DFT results

Within HISS+SOC, the (010) surface of GaAlNSb (space group Cc) (11.2 Å film) is found to have a calculated smallest direct gap of 1.628 eV.
Within HISS, the (11-20) facet of MgLuAlO4 (space group R3m, no. 160) (film 5.0 angstroms in thickness) is found to have a calculated smallest direct gap of 5.298 eV.